Simulation summary

Mo3SSe5 in P3m1 was studied in GFN1-xTB (tight binding) (remark: doubtful: it relaxed to a cell whose proportions differ from the given one's by over 8%; without LO-TO splitting), where its ω_max(Γ) equals 302 cm⁻¹.

HfZrAu2 in Pmmm was studied in HSE06 (remark: without LO-TO splitting), where its ω_max(Γ) equals 168 cm⁻¹.

CrB-type ZrSi (ε_[010] = +1.2%, uniaxial) was studied in HSE06 (remark: without LO-TO splitting), where its ω_max(Γ) equals 401 cm⁻¹.

Sr3OS2 in P-3m1 was studied in PBEsol (remark: without LO-TO splitting), where its ω_max(Γ) equals 331 cm⁻¹.

Fr2CsH3 in I4/mmm was studied in PET-MAD-S 1.6 (machine-learned potential) (remark: without LO-TO splitting), where its ω_max(Γ) equals 557 cm⁻¹.

Within PBEsol, Zn4SSe2Te in C2/m (remark: without LO-TO splitting) is found to have an ω_max(Γ) of 212 cm⁻¹.

Within SevenNet-0 (machine-learned potential), Sr2IrNiO6 in I4/m (remark: without LO-TO splitting) is found to have an ω_max(Γ) of 691 cm⁻¹.

GeSn4C in Cm (under 4.5 GPa pressure) was studied in r2SCAN (remark: without LO-TO splitting), where its ω_max(Γ) equals 636 cm⁻¹.

NaK2AgO2 in I4/mmm was studied in PET-OMat-S (machine-learned potential) (remark: without LO-TO splitting), where its ω_max(Γ) equals 542 cm⁻¹.

HfPdNiGa in F-43m was studied in LDA (remark: without LO-TO splitting), where its ω_max(Γ) equals 171 cm⁻¹.

Within HSE06, Heusler VNi2Sn in Fm-3m (remark: without LO-TO splitting) is found to have an ω_max(Γ) of 224 cm⁻¹.

Within r2SCAN, Ga3In2P4Sb in Imm2 (remark: without LO-TO splitting) is found to have an ω_max(Γ) of 353 cm⁻¹.

Within r2SCAN, LaInSe2 in Pmn21 (remark: without LO-TO splitting) is found to have an ω_max(Γ) of 200 cm⁻¹.

Ga4Te3Se in P3m1 (at 6 GPa) was studied in rVV10 (remark: without LO-TO splitting), where its ω_max(Γ) equals 302 cm⁻¹.

wurtzite BeO in P63mc (+1% uniaxial strain along [1-100]) was studied in PBEsol (remark: without LO-TO splitting), where its ω_max(Γ) equals 867 cm⁻¹. Experimentally, unstrained BeO (bromellite, P63mc) has a highest zone-centre phonon of 1097 cm⁻¹ (Raman).

Within HSE06, NbWSi2C4 in P3m1 (remark: without LO-TO splitting) is found to have an ω_max(Γ) of 839 cm⁻¹.